First-principles data

| crystal | system | functional | remark | magnitude of the electrostatic potential step across a lone α-In2Se3 layer on this lattice [V] |
|---|---|---|---|---|
| 3-layer stack of α-In2Se3 (fourfold side down) in AbBcA BaAcB AbBcA stacking | atomic planes listed from the bottom, A/B/C for anions and a/b/c for cations | r²SCAN+rVV10 | not checked against measurements | 1.364 |